Simulation summary

crystal; system; functional; result
beta-Si3N4; point defect Mn_Si, charge +1, spin 1, about Cs symmetry, nucleus: N with 2 Si at 1.75 to 1.76 Å and 1 Mn at 1.78 Å, 1.78 Å from the atom with the most spin, mean of 2 alike; DFT-HSE06; "¹⁴N isotropic hyperfine coupling constant -2.66 MHz; axial part b of the ¹⁴N hyperfine interaction (A∥ = a_iso + 2b) 2.10 MHz; e²Qq/h (¹⁴N) -1.95 MHz; electric field gradient asymmetry parameter 0.69; spin density integrated over the atom's Voronoi cell 0.025 electrons; local s-channel spin population (PAW-sphere projection) -0.002 electrons"
GaN; B_Ga–N_i complex, charge +2, spin 1/2, about Cs symmetry, nucleus: N with 2 N at 1.39 Å and 1 B at 1.45 Å, part of the defect and with the most spin; DFT-HSE06; "¹⁴N isotropic hyperfine coupling constant 37.9 MHz; axial part b of the ¹⁴N hyperfine interaction (A∥ = a_iso + 2b) 33.5 MHz; e²Qq/h (¹⁴N) 4.02 MHz; electric field gradient asymmetry parameter 0.17; spin density integrated over the atom's Voronoi cell 0.536 electrons; local s-channel spin population (PAW-sphere projection) 0.021 electrons"
AlN; O_N–V_Al complex, charge -1, spin 1/2, about C1 symmetry, nucleus: N with 4 Al at 1.88 to 1.90 Å, 2.9 Å from the atom with the most spin; DFT-HSE06; "¹⁴N isotropic hyperfine coupling constant 3.32 MHz; axial part b of the ¹⁴N hyperfine interaction (A∥ = a_iso + 2b) 1.76 MHz; e²Qq/h (¹⁴N) -0.05 MHz; spin density integrated over the atom's Voronoi cell 0.029 electrons; local s-channel spin population (PAW-sphere projection) 0.002 electrons; site-projected net spin of p character (PAW sphere) 0.021 electrons"